DFT results

[DFT-HSE06] Ag2GeS2Se in Cmc21, (110) facet, 6.0-Å-thick slab: calculated band gap = 2.77 eV
[DFT-HSE06] Nb4ZnAlC2 in P-6m2, neutral Zn-on-C antisite, 32-atom host supercell, chemical potentials taken from the elemental phases (remark: doubtful: it includes the strain energy of another functional's geometry): E_form = 5.89 eV
[HISS+SOC] BiIn2GaS6 in P21/m: calculated lowest direct band-gap energy E_dir = 2.669 eV
[DFT-HSE06] SnC2N4 in Pn-3m: absorption edge at α = 10 μm⁻¹ = 6.139 eV, reflectance at 589 nm = 3.859 %, refractive index at a wavelength of 589 nm = 1.489, optical extinction coefficient at a wavelength of 589 nm = 0.000, refractive index at a wavelength of 193 nm = 2.260, optical extinction coefficient at a wavelength of 193 nm = 0.453
[DFT-HSE06] SrCaGaSi in Amm2, La incorporated on the Ca sublattice, 1 in every 7 substituted: density of electronic states g(E) within roughly 0.4 eV on either side of the Fermi level = 0.297 states/eV per atom
[DFT-HSE06] LaHS2 in P21/m, (010) surface, 13.2 Å film: calculated band gap = 3.73 eV
[DFT-HSE06] Y3Au4Ga2 in C2/m, (010) facet, 6.8-Å-thick slab: electron work function = 4.12 eV
[PET-OMAD-S (machine-learned potential)] Pd2Au4InSn7 in P1: Hill shear modulus = 17.96 GPa, Young's modulus (Voigt–Reuss–Hill average) = 49.90 GPa, maximum zone-centre vibrational frequency of the computational cell = 186.3 cm-1, Poisson's ratio (Hill) = 0.390, aggregate compressional wave velocity VP = 3.106 km/s, transverse wave speed cT in a polycrystalline solid = 1.321 km/s